First-principles data

## tetragonal LiWAl [#129]
a learned potential, on a structure that the potential relaxed and DFT didn't results
mean atomic volume of the structure optimised with a machine-learned potential and not with DFT: 16.04 A^3/atom
E_f (MLIP energy and geometry, not DFT-relaxed): -0.017 eV atom⁻¹
energy relative to competing phases from a machine-learning potential, on a geometry optimized with the potential but not with DFT: 123 meV per atom

## orthorhombic LaInSi [#74]
a learned potential, on a structure that the potential relaxed and DFT didn't results
mean atomic volume of the structure optimised with a machine-learned potential and not with DFT: 24.43 A^3/atom
E_f (MLIP energy and geometry, not DFT-relaxed): -0.630 eV atom⁻¹
energy relative to competing phases from a machine-learning potential, on a geometry optimized with the potential but not with DFT: 44 meV per atom

## tetragonal HfCuAl4 [#129]
a learned potential, on a structure that the potential relaxed and DFT didn't results
mean atomic volume of the structure optimised with a machine-learned potential and not with DFT: 15.64 A^3/atom
E_f (MLIP energy and geometry, not DFT-relaxed): -0.354 eV atom⁻¹
energy relative to competing phases from a machine-learning potential, on a geometry optimized with the potential but not with DFT: 3 meV per atom

## monoclinic CrMoO6 [#6]
a learned potential, on a structure that the potential relaxed and DFT didn't results
mean atomic volume of the structure optimised with a machine-learned potential and not with DFT: 14.49 A^3/atom
E_f (MLIP energy and geometry, not DFT-relaxed): -1.688 eV atom⁻¹
energy relative to competing phases from a machine-learning potential, on a geometry optimized with the potential but not with DFT: 46 meV per atom